First-principles data

According to PET-OMAD-S (machine-learned potential), Al5PSb4 (space group R3m) has an enthalpy of formation of -0.2 eV per atom.
According to r2SCAN, NiRu3 (space group #187) has an enthalpy of formation of 0.1 eV per atom.